DFT results

Crystal  Symmetry  Method  Remark  Result
tetragonal Ru$_5$Ti$_4$Zr  #123  DFT (r2SCAN)  metallic, and in good metals electrons carry most of the heat  Pugh's ductility index (B/G) 2.06; longitudinal wave speed c$_L$ 6.44 km/s; shear sound velocity 3.50 km/s; average sound velocity 3.90 km/s; Debye temperature T$_D$ 471 K; minimum lattice contribution to the thermal conductivity 1.2 W/(m·K)
monoclinic PbCa$_2$Br$_6$  #12  r²SCAN+rVV10  -  energy above the convex hull 13 meV per atom; E$_{coh}$ 3.70 eV/atom; calculated density 4.25 g/cm³; E$_{form}$ (SOC) -1.837 eV/atom
tetragonal Sn$_3$AuPd$_4$Ba$_2$  #115  DFT (r2SCAN)  -  (ρλ)_max (worst transport axis) 38.7 ×10⁻¹⁶ Ω m²
tetragonal Ga$_4$Co$_2$Fe  #139  DFT (r2SCAN)  -  PDOS(E$_F$) of iron 3d orbitals per eV per atom of Fe 0.33; PDOS(E$_F$) of cobalt 3d orbitals per eV per atom of Co 0.59; PDOS(E$_F$) of gallium 4s orbitals per eV per atom of Ga 0.010; PDOS(E$_F$) of gallium 4p orbitals per eV per atom of Ga 0.10
triclinic C$_{18}$H$_{10}$ClN$_3$O$_3$  #2  hybrid DFT (HSE06)  -  calculated min. direct gap 3.68 eV; calculated E$_{gap}$ with SO coupling 3.63 eV
CuIn2F8  C2/m  r²SCAN+U  -  magnitude of e²qQ/h at the In site 117 MHz; highest NQR transition frequency for In 18.5 MHz
orthorhombic PtBaSb$_2$  #63  r²SCAN+rVV10  -  ε″ (interband, 0.5 eV) 45; ε″ (interband, 0.75 eV) 38; ε″ (interband, 1 eV) 20; ε″ (interband, 1.25 eV) 16; ε″ (interband, 1.5 eV) 14; ε″ (interband, 2 eV) 15
Sr2ScTiO6  C2/m  DFT (r2SCAN)  -  magnetic moment per atom 0.1 μ_B/atom
triclinic K$_2$Mg(H$_2$P$_2$O$_7$)$_2$·2H$_2$O  #2  DFT (r2SCAN)  -  Pugh's ductility index (B/G) 1.79; longitudinal wave speed c$_L$ 4.33 km/s; shear sound velocity 2.45 km/s; average sound velocity 2.73 km/s; Debye temperature T$_D$ 359 K; minimum lattice contribution to the thermal conductivity 1.0 W/(m·K)
cesium magnesium tribromide (CsMgBr3)  P63/mmc  r²SCAN+rVV10  -  mean Bader charge on cesium atoms 0.87 e; mean Bader charge on magnesium atoms 1.71 e; mean Bader charge on bromine atoms -0.86 e
rhombohedral Ta$_3$In$_2$Te$_6$  #155  r²SCAN+rVV10  -  DOS-weighted average of E − E$_F$ over occupied Te 5s states -11.66 eV; n(Te 5p) per atom summed over filled states 4.2; DOS-weighted average of E − E$_F$ over occupied Te 5p states -3.32 eV
MgMn2S4  P2/m  DFT (r2SCAN)  -  Pugh's ductility index (B/G) 1.23; longitudinal wave speed c$_L$ 5.24 km/s; shear sound velocity 3.27 km/s; average sound velocity 3.60 km/s; Debye temperature T$_D$ 405 K; minimum lattice contribution to the thermal conductivity 0.93 W/(m·K)